{"compound": "a-Al2O3 on a-In3GaZn2O8", "system": "O atom (bonded to 1 Al at 1.73 Å, 1 Zn at 1.94 Å and 1 In at 2.06 Å; 2.8 Å from the defect's centre; 0.2 Å into the amorphous In3GaZn2O8 from the interface) at an O vacancy with added H (charge +1; 0.8 Å into the amorphous In3GaZn2O8 from the interface) in a stack", "method": "PBEsol ΔSCF on HSE06 geometries", "remark": "atoms' shifts narrowly missed their lab check; one small model of the interface", "O 1s CLS vs. mean BE inside defect-free a-In3GaZn2O8 [eV]": 0.87, "O 1s initial-state shift with respect to the average binding energy in the interior of the amorphous In3GaZn2O8 without the defect [eV]": 0.23, "ΔBE(O 1s), final-state component, w.r.t. avg. BE inside defect-free a-In3GaZn2O8 [eV]": 0.64}
{"compound": "gaseous MoHF2", "system": "name: difluorohydridomolybdenum", "method": "G0W0@ωB97X-D3(BJ)//ωB97X-D3(BJ)", "remark": "not checked against measurements", "binding energy of occupied level 1, counted from the highest, with levels of like energy grouped [eV]": 9.4, "binding energy of occupied level 2, counted from the highest, with levels of like energy grouped [eV]": 9.7, "binding energy of occupied level 3, counted from the highest, with levels of like energy grouped [eV]": 10.2, "binding energy of occupied level 4, counted from the highest, with levels of like energy grouped [eV]": 12.1, "binding energy of occupied level 5, counted from the highest, with levels of like energy grouped [eV]": 12.5, "binding energy of occupied level 6, counted from the highest, with levels of like energy grouped [eV]": 14.9}
{"compound": "interstitial H near the interface of Al2O3 on As-terminated GaAs(001)", "system": "8.8 Å into the GaAs from interface 1, the upper As-terminated (001) face of GaAs against Al2O3, bonded to 1 As + 1 Ga at charge +1, bonded to 1 Ga at charge -1", "method": "DFT-HSE06", "remark": "one site in one model; a metastable level; this method missed its lab check", "0/-1 trap level above the valence band edge of amorphous Al2O3 [eV]": 4.26, "energy from the 0/-1 transition level up to the amorphous Al2O3 CBM [eV]": 1.18}
{"compound": "ferromagnetic Ni(100) slab with one H-for-Ni substitution 5.2 Å below the surface", "system": "H sits at the side of the vacancy, whose formation is included", "method": "rev-vdW-DF2", "H height above the topmost atoms of the clean surface [Å]": -3.75, "H displacement from the ideal lattice site [Å]": 1.44, "distance from the hydrogen atom to its nearest nickel neighbor [Å]": 1.76, "H Bader charge [e]": -0.14, "change in the slab's magnetic moment [μ_B]": -1.1, "maximum host-atom displacement Δr_max [Å]": 0.06}